## dehydrated a-SiO₂ (1.4 free OH nm⁻², strained and exposed Si), AsH3 adsorbed, surface cell area 1.45 nm²
transition-state theory on ωB97M-V//r²SCAN+rVV10 results
remark: not checked against measurements; one patch of a glass that a learned potential made; the slab has a lower form
Arrhenius activation energy E_a,des for desorption of the intact molecule, T = 250 °C: 0.23 eV
log10 of the first-order rate constant for molecular desorption in s⁻¹ at 150 °C: 12.3
log10 of the first-order rate constant for molecular desorption in s⁻¹ at 250 °C: 12.9

## a-Si₃N₄ with 4.3 NH₂/nm² and 4.3 NH/nm², tris(acetylacetonato)ruthenium adsorbed on a full inhibitor layer of acetic acid (bound by AcOH + NH2* → C2H3O2* + NH3; 4.3 per nm²), surface cell area 1.16 nm²
transition-state theory on rev-vdW-DF2//r²SCAN+rVV10 results
remark: not checked against measurements; crowded by its periodic images; one patch of a glass that a learned potential made; the slab has a lower form; with estimated vibrations
Arrhenius activation energy E_a,des for desorption of the intact molecule, T = 250 °C: 0.76 eV
log10 of the first-order rate constant for molecular desorption in s⁻¹ at 150 °C: 10.2
log10 of the first-order rate constant for molecular desorption in s⁻¹ at 250 °C: 11.9
log10 of the first-order rate constant for molecular desorption in s⁻¹ at 350 °C: 13.1

## bare W(110), MoCl5 adsorbed on a full inhibitor layer of trimethylamine (bound by NMe3 → C3H8N* + ½ H2; 3.4 per nm²), less one molecule per cell,, 1.48 nm² cell
transition-state theory on r²SCAN+rVV10 results
remark: not checked against measurements; with estimated vibrations
Arrhenius activation energy E_a,des for desorption of the intact molecule, T = 400 °C: 4.62 eV
log10 of the pre-exponential for desorption of the adsorbed molecule without reaction, in s⁻¹, at 400 °C: 18.7
log10 of the first-order rate constant for molecular desorption in s⁻¹ at 250 °C: -25.9
log10 of the first-order rate constant for molecular desorption in s⁻¹ at 400 °C: -15.9
log10 of the first-order rate constant for molecular desorption in s⁻¹ at 550 °C: -9.6

## Ru (0001), bare, dicarbonyl(cyclopentadienyl)(ethyl)ruthenium adsorbed on a full inhibitor layer of aniline (bound by aniline → C6H6N* + ½ H2; 1.9 per nm²), less one molecule per cell,, surface cell area 1.57 nm²
transition-state theory on optB88-vdW//r²SCAN+rVV10 results
remark: not checked against measurements; with estimated vibrations
Arrhenius activation energy E_a,des for desorption of the intact molecule, T = 250 °C: 2.69 eV
log10 of the first-order rate constant for molecular desorption in s⁻¹ at 150 °C: -12.2
log10 of the first-order rate constant for molecular desorption in s⁻¹ at 250 °C: -6.0
log10 of the first-order rate constant for molecular desorption in s⁻¹ at 350 °C: -1.9